First-principles data

HfFCl2⁺ + Cl dissociation pathway of isolated HfFCl3⁺ by ωB97M-V//ωB97X-D3(BJ) (remark: not checked against measurements) -> dissociation energy at 0 K 1.62 eV
gas-phase dissociation GaMe(OAc)⁺ → Ga(OAc)⁺ + CH3 by ωB97M-V//ωB97X-D3(BJ) (remark: not checked against measurements) -> dissociation energy at 0 K 3.68 eV
gas-phase dissociation HfCp2F⁺ → HfCpF + Cp⁺ by ωB97M-V//ωB97X-D3(BJ) (remark: not checked against measurements; spin-contaminated) -> dissociation energy at 0 K 7.00 eV
BiF4⁻ + F dissociation channel of isolated BiF5⁻ by ωB97M-V//ωB97X-D3(BJ) (remark: not checked against measurements; unsure, as CCSD(T) disagrees) -> dissociation energy at 0 K 1.87 eV
the gas-phase dissociation CuS⁺ → Cu⁺ + S by ωB97M-V//ωB97X-D3(BJ) (remark: not checked against measurements) -> dissociation energy at 0 K 2.07 eV
the gas-phase dissociation POI⁻ → PO + I⁻ by ωB97M-V//ωB97X-D3(BJ) (remark: not checked against measurements) -> dissociation energy at 0 K 1.05 eV
the gas-phase dissociation SnH(SiH3)⁻ → Sn(SiH3)⁻ + H by ωB97M-V//ωB97X-D3(BJ) (remark: not checked against measurements) -> dissociation energy at 0 K 2.62 eV
gas-phase dissociation nHexNH2⁺ → CH3CH2CH2CH2CH2CH2⁺ (rearranged) + NH2, parent molecule: hexylamine by ωB97M-V//ωB97X-D3(BJ) (remark: not checked against measurements) -> dissociation energy at 0 K 1.87 eV
gas-phase dissociation GeH2(OMe)⁺ → GeH2 + OCH3⁺ (rearranged) by ωB97M-V//ωB97X-D3(BJ) (remark: not checked against measurements) -> dissociation energy at 0 K 2.43 eV
the gas-phase dissociation Ni(OAc)2⁻ → Ni(OAc)⁻ + OAc by ωB97M-V//ωB97X-D3(BJ) (remark: not checked against measurements; a ground state's spin is unsure) -> dissociation energy at 0 K 5.13 eV
CFI⁺ + Br dissociation pathway of isolated CFBrI⁺ by ωB97M-V//ωB97X-D3(BJ) (remark: not checked against measurements) -> dissociation energy at 0 K 3.52 eV
gas-phase dissociation CuCp(NCMe)⁺ → CuCp⁺ + MeCN, NCMe: acetonitrile by ωB97M-V//ωB97X-D3(BJ) (remark: not checked against measurements) -> dissociation energy at 0 K 2.29 eV